DFT results

| compound | space group | system | method | energy of formation [eV/atom] |
|---|---|---|---|---|
| ZnCdMg2S4 | Cm | Cm atomic arrangement | PET-OMat-S (machine-learned potential) | -1.1 |